Task: estimate the DFT (PBE) result for orthorhombic calcium dichloride(010) (#58) (t_film = 19.2 Å).
Answer: computed band-gap energy 5.26 eV
Experimentally, bulk CaCl2 (Pnnm) has a band gap of 10.5 eV (single crystal, XPS and quantum yield).

Q: What does DFT (PBE) give for neutral antisite Mn on the Ti sublattice (Mn(Ti)) in pyrophanite (manganese(II) titanate) (#148) (40-atom supercell, referenced to the pure elements)?
A: The defect formation enthalpy ΔH_f is 4.09 eV.

Task: estimate the DFT (PBE) result for hexagonal zinc(II) sulfide (-1% biaxial strain in the (0001) plane).
Answer: unit-cell parameter a 3.808 Å and lattice parameter c 6.335 Å
As measured, unstrained ZnS (wurtzite, P63mc) has a = 3.82, c = 6.25 Å.

Task: estimate the r2SCAN meta-GGA result for a W dopant on a Mo site (W(Mo)) (site 1 of 2) in MoN (molybdenum mononitride) (#194) (1-in-16 doping, with -0.8% equibiaxial strain parallel to (0001)).
Answer: substitutional energy 0.19 eV

Task: estimate the MACE-MPA-0 (machine-learned potential) result for HfVO4 (Pmc21).
Answer: compression modulus 112 GPa

Task: estimate the PET-OMAD-S+D3(BJ) (machine-learned potential) result for InGaS2 (#160).
Answer: E_f -0.63 eV atom⁻¹

Task: estimate the PBE+D3(BJ) result for V2O2ClBr (Pmm2).
Answer: V/N 16.9 Å3/atom

Q: What does AM05 give for the (111) surface of bcc Fe (Im-3m) (4.0 Å film) (remark: doubtful: it includes the strain energy of another functional's geometry)?
A: The surface formation energy is 3.39 J/m^2.
Experiment gives Fe (Im-3m) a mean surface energy of 2 J/m² (rounded value).

Q: What does DFT-LDA give for GaAlO3(0001) (#148) (t_film = 17.7 Å)?
A: The electron affinity is 3.30 eV.

Task: estimate the DFT (PBE) result for GeSi2N4 (#6).
Answer: computed maximum bandgap in the neighbourhood of the Fermi energy 3.726 eV and computed E_gap (HOMO-LUMO) 3.726 eV

Task: estimate the WC result for the (001) surface plane of Ba2SnO4 (dibarium stannate) (#139) (t_film = 20.2 Å).
Answer: ionization potential 3.45 eV

Task: estimate the r2SCAN meta-GGA result for a Fe dopant on a Co site (Fe(Co)) in Ba2CoO4 (#62) (on 1 of 4 sublattice sites) (remark: not the ground state).
Answer: total spin moment m_s of the cell 19 μ_B and max. atomic spin moment m_s 2.907 μ_B